{"compound": "isolated F adatom on V(110)", "method": "GGA-PBEsol", "remark": "not checked against measurements", "adsorption energy from the free atom (negative if bound) [eV]": -6.252}
{"compound": "F_O defect in a-Ga-Zn-O (Ga/Zn = 1/1)", "system": "3-fold O site, pre-defect distances 1.84/1.89 Å to Ga and 1.91 Å to Zn", "method": "HSE", "remark": "a learned potential made the glass; not checked against measurements; one site in one model; one of its charges may have a lower form; includes a lasting rearrangement of the glass", "transition level below conduction band (+1/-1) [eV]": -0.13}